First-principles data

When an ordered monolayer of the thiol C6H5F9S (R-SH → RS* + ½ H2, R = 1H,1H,2H,2H-perfluorohexyl) on pristine (111) facet of Cu (3.04 molecules/nm², 1 per cell) is calculated with rev-vdW-DF2 (remark: this kind of calculation missed its lab check; without the metal adatoms that real thiolates bind), the adlayer thickness from the outermost atom of the uncoated surface to that of the adsorbates, disregarding hydrogen is 8.2 Å.